First-principles data

α-calcium fluoride, substitutional vanadium on the calcium site / DFT-HSE06 / dNN(V–F) at q = +3: 1.82 Å / off-center displacement of V (charge state +3): 0.01 Å / dNN(V–F) at q = +2: 1.96 Å / off-center displacement of V (charge state +2): 0.01 Å / dNN(V–F) at q = 0: 2.18 Å / off-center displacement of V (charge state 0): 0.00 Å